Computed values

| formula | symmetry | theory | theoretical density [g/cm^3] | mean distance to the closest neighbouring atom [angstrom] | lattice parameter a [angstrom] | b [angstrom] | lattice constant c [angstrom] | average distance between Pb and its 5 nearest neighbours [angstrom] |
|---|---|---|---|---|---|---|---|---|
| CsPbSe3 | P-1 | r²SCAN | 4.952 | 2.775 | 7.327 | 7.745 | 8.329 | 3.041 |